Computed values

compound & symmetry & method & absorption cross section per unit volume of a small sphere in water from 400 to 700 nm [μm²/μm³] & absorption cross section per unit volume of a small sphere in water from 700 to 1350 nm [μm²/μm³] \\
\hline
Zr2AuGa & P4/mmm & r2SCAN & 16 & 5.7 \\
ZrRhGa & Pnma & r2SCAN & 13 & 4.5 \\
Hf2PtAu6 & C2/m & r2SCAN & 13 & 5.3 \\
Mg2HfAl5 & I4/mmm & r2SCAN & 8.4 & 3.1 \\
Ca2LaSi6 & P6/mmm & r2SCAN & 23 & 4.3 \\
Hf6AuAs2 & P-62m & r2SCAN & 14 & 4.2 \\
Cu5Zn8 & I-43m & r2SCAN & 11 & 2.5 \\
Y5ZrSb6 & C2/m & r2SCAN+rVV10 & 13 & 5.3 \\
YNi2RuB & P4/mmm & r2SCAN & 14 & 3.9 \\
CaNi4Ga8 & I4/mmm & r2SCAN & 13 & 4.8 \\
Sc4GeC2As & P-6m2 & r2SCAN & 21 & 6.1 \\
Hf2IrCu & Fm-3m & r2SCAN & 20 & 6.3 \\
Ca2Ni4ZnP3 & P-4m2 & r2SCAN & 27 & 7.3 \\
Zr3Pd2N & Cmmm & r2SCAN & 16 & 5.5 \\
TaWMoCr & F-43m & r2SCAN & 9.3 & 4.4 \\
MgAu5Zn & P4/mmm & r2SCAN & 24 & 1.6 \\
Y8IrGe3Te4 & R-3m & r2SCAN+rVV10 & 12 & 5.6 \\
Gd3RhAl3Ge2 & P-62m & r2SCAN & 11 & 3.2 \\
LuMo6S8 & R-3 & r2SCAN & 8.1 & 1.1 \\
Zr3Se2 & I4/mmm & r2SCAN+rVV10 & 15 & 5.3 \\
MgRhCu2 & P4/mmm & r2SCAN & 18 & 6.0 \\
CaZn2BiSb & P3m1 & r2SCAN+rVV10 & 5.2 & 0.91 \\
Y2Pd3Pt3 & Pmmm & r2SCAN & 9.6 & 5.8 \\
LaGaAl2 & Amm2 & r2SCAN & 13 & 3.4 \\
Ca2MgAg4Zn3 & P-4m2 & r2SCAN & 26 & 2.2 \\
CoNiZn2 & P4/mmm & r2SCAN & 20 & 6.3 \\
CaY2Ir2 & P4/mbm & r2SCAN & 15 & 5.2 \\
Sr2Rh3PtGe4 & P-4m2 & r2SCAN & 27 & 4.7 \\
Pd8AgTe2 & C2/m & r2SCAN & 17 & 4.6 \\
Zr4TiSiSb2 & I4/mcm & r2SCAN & 15 & 5.8 \\
Sc3Pd4Zn & R-3m & r2SCAN & 29 & 5.6 \\
Ca2Rh5ZnAs2 & P4/mbm & r2SCAN & 19 & 5.1 \\